At the r2SCAN fit to orders level, IrNaO4Rb (P-1, No. 2) (transition: Néel) shows a θCW (fit to energies of magnetic configurations) of -843 K, a spin-wave bandwidth (total-energy mapping method) of 86 meV and a spin-wave speed c from a spin model fitted to the energies of magnetic orderings of 35.3 km/s.

At the r2SCAN+U fit to orders level, Al3CrO6 (R3, No. 146) (transition: Néel) shows a θCW (fit to energies of magnetic configurations) of -9 K.

According to r2SCAN fit to orders, F6MnPt (R-3, No. 148) (transition: Néel) has a θCW (fit to energies of magnetic configurations) of -55 K, a spin-wave bandwidth (total-energy mapping method) of 6 meV and a spin-wave speed c from a spin model fitted to the energies of magnetic orderings of 3.8 km/s.

Experimentally, KCrF3 (I4/mcm) has a Curie-Weiss temperature of 5 K (tetragonally distorted perovskite). At the r2SCAN+U fit to orders level, KCrF3 (I4/mcm) shows a θCW (fit to energies of magnetic configurations) of 133 K and a mean-field Néel temperature T_N from energy mapping of 156 K.